Simulation summary

According to hybrid DFT (HSE06), Ti$_2$ZrMoSe$_3$S$_5$ in No. 8 has a calculated bandgap energy of 0.00 eV.